Ru(0001) with 4.0 Cl per nm² on its terrace, etch step *RuCl3 + *Cl → RuCl4(g) (the Ru is an adatom, and takes Cl from the terrace), 1.01 nm² cell by r²SCAN+rVV10 (remark: the saddle may be that of another motion) → change in zero-point energy from initial state to transition state 0.00 eV
otherwise H-covered Ge(001)-2×1, reaction H2Se(g) → SeH* + H* (dissociative adsorption) at the two atoms of one dimer (bare Ge and bare Ge), 2.56 nm² cell by r²SCAN+rVV10 → change in activation energy on including ZPE, with the adsorbed state as the initial state -0.06 eV, difference in zero-point energy between the transition state and the separated reactants 0.01 eV, change in zero-point energy on adsorption, before reaction 0.06 eV, ΔE_ZPE of the product state, referenced to the separated reactants 0.06 eV
clean Cu(111) surface, etch step CHF3(g) → CHF2 (on 1 Cu) + F (on 3 Cu) (CHF3 breaking its C-F bond), 0.88 nm² cell by r²SCAN+rVV10 → ZPE(TS) − ZPE(adsorbed state) -0.12 eV, ΔZPE‡ (separated reactants → TS) -0.12 eV, ZPVE correction to the adsorption energy before reaction 0 eV, zero-point contribution to the reaction energy, referenced to the separated reactants and taken to the product -0.08 eV
α-cristobalite SiO2(101) with 2.4 OSiMe3 and 2.4 OH per nm², etch step (*O)Si(CH3)3 + SF4(g) → (*O)SiF(CH3)2 + CH3(SF3)(g) (SF4 replacing CH3), 1.63 nm² cell by r²SCAN+rVV10 → ZPE(TS) − ZPE(adsorbed state) -0.02 eV, ΔZPE‡ (separated reactants → TS) 0.01 eV, ZPVE correction to the adsorption energy before reaction 0.03 eV, reaction ZPE change, ΔZPE_rxn (separated products minus separated reactants) 0.02 eV
2×1-reconstructed clean Si(001), reaction C2H2(g) → C2H2* (addition to dangling bonds; one C atom bonds to each site) at neighbouring atoms of two dimers in one row (bare Ge and bare Ge), 2.36 nm² cell by r²SCAN+rVV10 → change in activation energy on including ZPE, with the adsorbed state as the initial state -0.02 eV, difference in zero-point energy between the transition state and the separated reactants 0.01 eV, change in zero-point energy on adsorption, before reaction 0.03 eV
bare Si0.75Ge0.25(001)-2×1 surface, epitaxially strained to silicon (−1.0%), reaction Ge (adatom) + Si (top layer) → Ge (top layer) + Si (adatom) (an adatom's exchange into the top layer), 2.36 nm² cell by r²SCAN+rVV10 (remark: one random arrangement of the alloy) → change in activation barrier due to zero-point energy -0.02 eV, zero-point vibrational contribution to the energy of reaction 0.00 eV
hydrogen-terminated Si(001)-2×1 surface, reaction SnCl2(g) + H* → SnHCl2* (insertion in a surface bond) at a surface Si atom, 2.36 nm² cell by r²SCAN+rVV10 → change in zero-point energy from the adsorbed initial state to the transition state -0.05 eV, zero-point vibrational energy (ZPVE) correction to the transition state energy with respect to the isolated reactants -0.05 eV, ZPE contribution to the adsorption energy of the intact reactant 0.00 eV, zero-point correction to the reaction energy (from the separated reactants to the product) 0.01 eV
amorphous Al2O3 with 7.2 F per nm², ligand transfer F* + AlCl(CH3)2 → Cl* + AlF(CH3)2, which hands Cl to a top Al atom (originally bonded to 2 O and 2 F), 1.11 nm² cell by r²SCAN+rVV10 (remark: one patch of a glass that a learned potential made; the surface is metastable, as it has a lower form) → ZPE(TS) − ZPE(adsorbed state) -0.01 eV, ΔZPE‡ (separated reactants → TS) 0.04 eV, ZPVE correction to the adsorption energy before reaction 0.05 eV, reaction ZPE change, ΔZPE_rxn (separated products minus separated reactants) -0.01 eV
2×1-reconstructed clean Si(001) surface at −3.0% biaxial in-plane strain, reaction S (adatom) + Si (top layer) → S (top layer) + Si (adatom) (an adatom's exchange into the top layer), 2.22 nm² cell by r²SCAN+rVV10 → change in activation barrier due to zero-point energy -0.04 eV, zero-point vibrational contribution to the energy of reaction -0.03 eV
β-phase Si3N4 (0001) surface functionalized with OH at 6.0 groups/nm² and NH at 6.0 groups/nm², etch step (*N)2(*NH)Si(OH) + HF(g) → (*N)2SiF(OH)···*NH2 (HF adding across the Si-N back bond (to *NH)), 1.50 nm² cell by r²SCAN+rVV10 (remark: the surface is metastable, as it has a lower form) → ΔE_ZPE, adsorbed reactant to TS 0.04 eV, zero-point correction to the barrier measured from the separated reactants 0.12 eV, change in zero-point energy upon adsorption, before reaction 0.08 eV, vibrational zero-point correction to the product energy with respect to the infinitely separated reactants 0.16 eV
bare Al(111), etch step HF(g) → F (on 1 Al) + H (on 3 Al) (HF breaking its H-F bond), 1.10 nm² cell by r²SCAN+rVV10 → ZPE(TS) − ZPE(adsorbed state) -0.13 eV, ΔZPE‡ (separated reactants → TS) -0.11 eV, ZPVE correction to the adsorption energy before reaction 0.01 eV, zero-point contribution to the reaction energy, referenced to the separated reactants and taken to the product -0.05 eV
bare monoclinic ZrO2(-111), etch step *OH + *OH → *O + H2O(g) (H2O forming from OH and a neighbouring OH; once the site has reacted with 2 HBr), 1.33 nm² cell by r²SCAN+rVV10 (remark: the initial surface may have a lower form; the saddle covers only a later part of the step) → change in zero-point energy from initial state to transition state -0.11 eV